Formula & Symmetry & Case & Functional & Remark & Result \\
\hline
amorphous-phase La2Si2O7 & - & reaction La-O + CH3OH → La-OCH3 + H-O of one molecule with one La-O bond, at one 2.36 Å bond picked for a low transition state, with the attacked La bonded to 6 O, and the leaving O to 1 Si and 2 La at angles of 101° and 165° to the bond, before the molecule comes & r2SCAN+rVV10 & a learned potential made the glass & attacked-La Bader charge 2.17 e; net Bader charge on the departing O -1.55 e \\
zinc-blende GaAs & F-43m & interstitial As, net spin 0 μB at charge +1 and 1 μB at charge 0, in a metastable form at charge 0 & HSE06 & other motions may carry the capture; one vibration describes it poorly; from an extrapolated curve; such barriers missed their lab check, and real ones can be far lower & Marcus activation energy for hole capture by the defect in charge state 0 0.05 eV \\
Sb diffusion in fcc Rh (bulk) & - & - & GGA-PBEsol & the same calculation in r2SCAN missed its lab check & activation energy of diffusion, E_a, with any defect formation energy included 3.70 eV \\
the reactant complex of the gas-phase oxidative addition Rh(CH2CHCH2)(CO) + HBr → RhH(CH2CHCH2)Br(CO) & - & singlet & PBE0-D3(BJ)//ωB97X-D3(BJ) & not checked against measurements & enthalpy change from the free reactants at 298 K -67.5 kJ/mol \\
Si0.5Ge0.5(100)-(2×1), with one F on each dimer atom & - & etch step (*Ge)(*Si)(*SiF)GeF + F(g) → (*Ge)(*Si)GeF2 + *SiF• (F• breaking the Ge-Si dimer bond, from the Ge side), at a site where one Ge atom starts bonded to F at 1.74, Si at 2.40, Si at 2.47, Ge at 2.44 Å, 1.22 nm² cell & r2SCAN+rVV10 & its electronic state is in doubt; one random arrangement of the alloy; the saddle covers only a later part of the step & ZPE correction to the activation energy (from the start of the reaction path) -0.01 eV; zero-point energy correction to the transition-state energy, relative to the separated reactants 0.03 eV \\
m-ZrO2 & - & Os_{Zr} defect, charge +2, spin 1, about C1 symmetry, nucleus: Zr with 7 O at 2.04 to 2.27 Å, 3.46 Å from the atom with the most spin & PBEsol on HSE06 geometries & hardly checked against measurements for such a metal; the isotropic part lacks core polarization & ⁹¹Zr dipolar hyperfine term T (A∥ = a_iso + 2T) -1.20 MHz \\
amorphous GaZnO_x (Ga/Zn = 5/1) & - & O atom (bonded to 2 Ga and 2 Zn; to 2 Ga and 1 Zn without the defect; 2.74 Å from the defect) at interstitial H (charge -1; as a hydroxyl; nearest metals Ga at 2.3 Å, Zn at 2.4 Å, Ga at 2.6 Å, Ga at 3.1 Å and Zn at 3.2 Å) & r²SCAN & such values missed their lab check; a learned potential made the glass; metals trap two of the electrons & nuclear quadrupole coupling constant C_Q of ¹⁷O 5.06 MHz; electric-field-gradient (EFG) asymmetry η 0.53 \\
hydroxylated monoclinic HfO2(-111), with 2.3 terminal OH and 2.3 bridging OH per nm² & - & C atom (in C5HF6O2; bonded to O and 2 C; one of 2 alike) of reacted hexafluoroacetylacetone (enol) (split into C5HF6O2 (on Hf) and H (on O)), coverage 0.76 per nm² & HSE06 ΔSCF on r2SCAN+rVV10 geometries & not checked against measurements; other products may be lower; less sure, as electrons probably drifted into a level that the hole pulls down & core-level C 1s binding-energy shift (relative to C bonded to O and 2 C in gaseous Hhfac, a mean over 2 such atoms) -1.47 eV \\
amorphous In-Ga oxide (In:Ga = 1:2) & - & Ga atom (bonded to 5 O; 2.39 Å from the defect) at interstitial H (charge +1; as a hydroxyl; nearest metals Ga at 2.4 Å, In at 2.6 Å, In at 2.7 Å, In at 2.9 Å and Ga at 3.1 Å) & HSE06 on r2SCAN geometries & such values missed their lab check; a learned potential made the glass & ⁷¹Ga C_Q -16.2 MHz \\
F-terminated Si(100)-(2×1) (one F per dimer atom) & - & O atom (in C5H2F6O2; bonded to C, and to Si of the surface; accepting an H bond from O) of reacted hexafluoroacetylacetone (enol) (inserted into a surface Si-Si bond), surface coverage 0.85 nm⁻² & PBEsol ΔSCF on r2SCAN+rVV10 geometries & not checked against measurements; other products may be lower & ΔE_B(O 1s) vs. O bonded to C in gas-phase Hhfac -0.46 eV \\
GaAlSb2 & P-4m2 & interstitial As, an ordered alloy & DD-RSH-CAM & a lower state may be missing; spin-orbit coupling matters here, and is left out; this method missed its lab check & (1-/1+) CTL above the VBM 0.51 eV; (1-/1+) CTL below the CBM 0.65 eV \\
hexagonal SiC (4H, P6₃mc) containing 7.6×10²⁰ Mg atoms/cm³ in place of 1.56% of the C atoms & - & q = 0 dopants repeated periodically, hexagonal site bonded to 4 Si, r2SCAN lattice constants of the undoped host, Cₛ site symmetry, spin-orbit omitted & HSE06 on r2SCAN geometries & not checked against measurements; another form is close in energy, and other methods may prefer it & calculated center energy of the second-lowest minority-spin in-gap band relative to E_v 2.78 eV; calculated bottom of the second-lowest minority-spin impurity band in the gap above the valence band edge 2.71 eV; calculated second-lowest minority-spin in-gap impurity band, top above E_VBM 2.81 eV; fractional occupancy of the second-lowest impurity band in the band gap, minority spin 0.0 %; Mg weight of the second-lowest minority-spin in-gap impurity band 7 %; neighbor-atom character around Mg of the second-lowest in-gap impurity band in the minority-spin channel 41 % \\
4H-SiC & P6_3mc, No. 186 & Mn_{Si} defect, 4H, Si(k) site, charge state -1, 4 unpaired electrons, free-carrier scattering neglected, defect concentration 1 × 10²⁰ cm⁻³, directionally averaged & r2SCAN + T-matrix and Boltzmann transport & this method missed its lab check on dopants that give free carriers; leaves out scattering by the defect's spin or reorientation; rough, as its electronic state depends on the k-points; sensitive to a small gap between the defect's levels & phonon thermal conductivity at 300 K with the defect's mass mismatch but unchanged force constants 288 W m⁻¹ K⁻¹ \\
gaseous As(iPr)3 & - & name: triisopropylarsine & PBE0-D3(BJ)//ωB97X-D3(BJ) & - & vertical ionization potential 7.81 eV; adiabatic IE 7.21 eV \\
reaction Ir(EtCp)(chd)* → Ir(EtCp)* + chd* on Ir(211) precovered with 5.5 H per nm² & - & 1.82 nm² cell, chd: 1,3-cyclohexadiene & harmonic transition-state theory on optB88-vdW//rev-vdW-DF2 & the same calculation in rev-vdW-DF2 missed its lab check on clean surfaces' barriers; an adsorbate's ring lies on the surface, and has nearly left its metal; DFT didn't follow the whole path; the saddle is mainly another motion than the bond's breaking; may be too fast, as any rise to the separated fragments isn't counted & log10 k_fwd (s⁻¹) at 200 °C -1.1; log10 k_fwd (s⁻¹) at 300 °C 1.5; log10 k_fwd (s⁻¹) at 400 °C 3.3 \\
Si-N bond breaking by OH⁻(aq) in SiCN modeled as a SiF3-N(CH3)SiH3 cluster & - & explicit solvation by 3 further H2O, 1 mol dm⁻³ etchant, by an associative mechanism & ωB97M-V/SMD//B3LYP-D4 & this method missed its lab check; ωB97M-V's Si-N barriers are far below those from measured etch rates & largest free energy barrier at 25 °C measured from the reactants or any preceding minimum 49.0 kJ/mol; log10 of the Eyring rate constant per bond (s⁻¹) at 25 °C and 1 M etchant 4.2 \\
hexagonal Co & P6_3/mmc, No. 194 & unsupported (0001) film with a thickness of 1.19 nm, made, 6 atomic layers thick, top surface covered by an ordered nitrogen overlayer at 9.6 atoms nm⁻² & GGA-PBEsol & this method missed its lab check on elements' work functions & work function Φ averaged over both faces 5.61 eV \\
solid Cu(C14H20O2)2 (C14H20O2 has SMILES CC(C)(C)C1=CC=C(C(C)(C)C)C(=O)C1=O) & - & molecular solid crystallizing in P21/c, primitive cell containing 2 formula units & PBE0-D4//rev-vdW-DF2 & the same calculation in rev-vdW-DF2 missed its lab check on differences between like compounds & static sublimation energy without vibrational contributions 144.8 kJ/mol; estimated sublimation enthalpy ΔH_sub at 298 K (static ΔE_sub − 2RT) 139.8 kJ/mol; DFT-D4 dispersion term in the electronic sublimation energy 173.4 kJ/mol \\
pristine (111) facet of Pt & - & ordered monolayer of the phosphonic acid C10H6F17O3P (R-PO(OH)2 → RPO3* + H2, R = 1H,1H,2H,2H-perfluorodecyl), molecular coverage 3 nm⁻², 1 per periodic cell & rev-vdW-DF2 & this kind of calculation missed its lab check; such changes were mostly too negative & Φ_coated − Φ_uncoated 0.57 eV \\
homogeneous gas reaction in which NbH3Cl2 and BH3 swap ligands to yield NbH4Cl and BH2Cl & - & - & collision-limit rate theory on PW6B95-D3(BJ)//ωB97X-D3(BJ) & not checked against measurements; no saddle was found, and the real rate may be far lower; the pair may be trapped as a complex & log10 of an upper limit on the rate constant (cm³ molecule⁻¹ s⁻¹) at 100 °C in the high-pressure limit -23.7; log10 of an upper limit on the rate constant (cm³ molecule⁻¹ s⁻¹) at 200 °C in the high-pressure limit -20.4; log10 of an upper limit on the rate constant (cm³ molecule⁻¹ s⁻¹) at 300 °C in the high-pressure limit -18.2; log10 of an upper limit on the rate constant (cm³ molecule⁻¹ s⁻¹) at 400 °C in the high-pressure limit -16.6 \\
rutile TiO2 & P42/mnm & vanadium (V, which isn't a vacancy) on Ti's site, net spin 1 μB at charge 0 and 2 μB at charge -1 & HISS & depends on the cell's size; such barriers missed their lab check, and real ones can be far lower & classical electron capture barrier at charge 0 from the configuration coordinate diagram 0.04 eV; E_b (Marcus), electron capture, q = 0 0.07 eV \\
Ta2C & P-3m1 & Bi on Ta's site & optB86b-vdW on r2SCAN geometries & not checked against measurements & heat of solution of bismuth (references: bulk Bi and bulk Ta) 5.13 eV \\
initially clean cubic TaN(100) after adsorption of 5.2 F atoms per nm² & - & removal of one surface atom as TaF(g), simulation cell with a 0.77 nm² cross-section parallel to the surface & r2SCAN+rVV10 & not checked against measurements; an upper bound; r2SCAN+rVV10's magnetism here may be an artefact; the starting surface has a lower form & ΔE_removal at the most favorable site found, with any ligands drawn from the surface 8.16 eV \\
N_O + H near the interface of amorphous SiO2 on amorphous InGaZnO4 & - & z = 6.3 Å into amorphous InGaZnO4, with z = 0 at interface 2 & r²SCAN & one site in one model; includes a wider rearrangement of the stack; not checked against measurements & binding energy E_b referenced to an isolated H atom, positive for a bound state, with the defect charge unchanged at +1 3.69 eV \\
BPSG (Si28B6P4O75 model, Si:B:P = 14:3:2) & - & reaction P-O + HCl → P-Cl + H-O of one molecule with one P-O bond, at the saddle point for cleavage of one representative 1.56 Å bond between the attacked P, bound to 4 O, and the leaving O, bridging 1 P and 1 Si at 138° & r2SCAN+rVV10 & the glass is a bond-switching model & attacked-P Bader charge 3.42 e; net Bader charge on the departing O -1.45 e; Bader charge on the Cl atom of the molecule -0.54 e; AIM charge on the hydrogen atom being transferred 0.65 e \\
interstitial H in amorphous In-Nb oxide (In:Nb = 5:1) & - & mean over sites & HSE06 (relaxed in HSE06) & a learned potential made the glass; not checked against measurements; leaves out levels buried in the valence band, so may be too shallow; some of its traps are shallow in r2SCAN, and may ionise in a larger cell & occupied KS defect state energy referenced to the conduction-band minimum in the -1 charge state, as OH beside two trapped electrons -1.39 eV \\
amorphous-phase Al3O3N & - & one triplet O2 molecule, lowest-energy site in one cell, centered 2.43 Å from the nearest atom of the pristine glass, shortest O–O contact 2.54 Å & rev-vdW-DF2 on r2SCAN+rVV10 geometries & not checked against measurements; a learned potential made the glass; bonds of the glass change; the search can miss sites where the gas takes an electron or reacts & gas insertion energy E_ins (w.r.t. the free gas, negative for binding) 0.85 eV \\
amorphous In-Ga-Zn oxide (In:Ga:Zn = 3:2:1) & - & O atom (neighbours Ga at 1.82 Å (which has 4 O), In at 2.13 Å (6 O), In at 2.19 Å (6 O); 3.36 Å from the defect) at an O vacancy (charge +2; the missing O was bonded to 1 In and 2 Ga; nearest metals In at 2.3 Å, Ga at 2.3 Å, Ga at 2.4 Å, In at 2.9 Å and In at 3.4 Å), 1 eV broadening, energy scale calibrated to ZnO's measured peak & r2SCAN with a full core hole & not checked against measurements; a learned potential made the glass; includes a lasting rearrangement of the glass & peak absorption cross section at the oxygen K edge (1st peak out of 5) 0.99 Mb; σ_peak (O K-edge, 2nd of 5 peaks) 0.97 Mb; σ_abs at the 3rd of 5 O K-edge peaks 0.79 Mb; σ_peak (O K-edge, peak 4 of 5) 0.41 Mb; σ_peak (O K-edge, peak 5 of 5) 0.36 Mb \\
(Sc, V) co-doped rutile TiO2 with 1 Sc and 1 V on Ti sites in 16 formula units & - & most stable of the configurations tested, unstressed, monoclinic Cm, axes as in ideal rutile with a ≤ b & GGA-PBEsol & not checked against measurements; the cell is polar, so this may be a frozen ferroelectric's response; undoped rutile TiO2 comes out much too soft; includes local shifts around the defects & ionic polarization calculated from formal charges 7.1 μC cm⁻² \\
Ge(110):H & - & reaction GaCH3(g) + H* → GaH(CH3)* (insertion in a surface bond) at a surface Ge atom, cell cross-section 1.36 nm² parallel to the surface & r2SCAN+rVV10 & - & ZPE(TS) − ZPE(adsorbed state) 0.01 eV; zero-point energy correction to the transition-state energy relative to the separated reactants 0.03 eV; zero-point vibrational energy (ZPVE) correction to the adsorption energy of the reactant before it reacts 0.02 eV; change in zero-point energy from the separated reactants to the product 0.08 eV \\
oxidative attack of H2O2 together with NH3 on the Si–Si bond of the silicon model cluster SiH2F-SiH3 in water & - & stepwise oxidation by 1 molar preassociated etchant with 3 added explicit waters & ωB97M-V/C-PCM//B3LYP-D4 & this method missed its lab check; the change with temperature is unreliable & log10 of the reaction rate per bond in 1/s from the Eyring equation at 80 °C with the preassociated etchant complex at 1 M 5.5 \\
hexagonal MoC & P-6m2, No. 187 & Y_{Mo} defect, element-rich limits at μ_i = μ_i(pure element) or where a vacancy formation energy reaches zero, other compounds neglected & RPBE on r2SCAN geometries & not checked against measurements & dissolution energy of Y from bulk Y (Mo-rich) 3.38 eV; dissolution energy of Y from bulk Y (C-rich) 3.01 eV \\